Computed values

r2SCAN gives the Hf4VC5(001) surface [I4/mmm] (11.2 Å thick) a surface energy of 1.79 J/m^2.
rev-vdW-DF2 predicts that a neutral scandium-on-hafnium antisite (site 1 of 2) in ScHf3Te8 [C2/m] (calculated in a cell of 24 atoms) (remark: doubtful: a label or description may not fit the structure that was computed) has a DOS within ~0.4 eV of EF of 0.356 states/eV per atom.